DFT results

rev-vdW-DF2 predicts that YInSeS2 (Cm, No. 8) has an excess enthalpy over a mechanical mixture of P3m1 YInSe3 and P3m1 YInS3 of 31.89 meV atom⁻¹.